Calculated properties

WC gives N substituting for O (site 5 of 6) in MgZnO2 [Cm] (16.7% N) a net spin moment of the cell of 1 μB and a largest spin moment on one atom of 0.288 μB. PBEsol predicts that a neutral zinc monovacancy (v_Zn) in V2ZnO6 [#5] (36-atom cell) has a net spin moment of the cell of 2 μB and a largest spin moment on one atom of 0.194 μB. r2SCAN gives a fluorine dopant on an oxygen site (F_O) in Na2SO4-V (1 in 16) a net spin moment of the cell of 1 μB and a largest spin moment on one atom of 0.137 μB. r2SCAN gives Ge substituting for Al (site 3 of 3) in Al3GaO6 [Cm] (1 in 12) a net spin moment of the cell of 1 μB and a largest spin moment on one atom of 0.168 μB. PBE+D3 predicts that a neutral arsenic monovacancy (V_As) (next to 2 Al and 2 In) in AlGaInAs3 [#44] (30-atom cell) (remark: doubtful: the moment doesn't fit the electron count, so bands are partly filled on this k-mesh) has a net spin moment of the cell of 0.657 μB and a largest spin moment on one atom of 0.130 μB. PBE gives a neutral F interstitial in SnO2 [P42/nmc] (24-atom cell) a net spin moment of the cell of 1 μB and a largest spin moment on one atom of 0.138 μB. r2SCAN predicts that a nitrogen dopant on a carbon site (N_C) (next to 1 Si and 3 Ti) in TiSi2C3 [#186] (16.7% N) (remark: doubtful: the moment doesn't fit the electron count, so bands are partly filled on this k-mesh) has a net spin moment of the cell of 0.756 μB and a largest spin moment on one atom of 0.503 μB. vdW-DF2 gives a germanium dopant on a phosphorus site (Ge_P) in SbPO4 [#11] (1 in 4) (remark: doubtful) a net spin moment of the cell of 0.333 μB and a largest spin moment on one atom of 0.070 μB. PBEsol gives a titanium dopant on an aluminum site (Ti_Al) in cubic AlF3 (1 in 8) a net spin moment of the cell of 1 μB and a largest spin moment on one atom of 0.916 μB. PBE+D3 gives a neutral magnesium monovacancy (V_Mg) (site 3 of 3) in ZnMg5O6 [#65] (24-atom cell) (remark: doubtful: the moment doesn't fit the electron count, so bands are partly filled on this k-mesh) a net spin moment of the cell of 1.688 μB and a largest spin moment on one atom of 0.177 μB. PBE gives a neutral gallium monovacancy (V_Ga) (site 1 of 2) in AlGa2InO6 [#146] (40-atom cell) a net spin moment of the cell of 2.999 μB and a largest spin moment on one atom of 0.343 μB. AM05 predicts that Ge substituting for Al (site 2 of 2) in ScGaAl2O6 [R3] (1 in 8) has a net spin moment of the cell of 0.929 μB and a largest spin moment on one atom of 0.189 μB.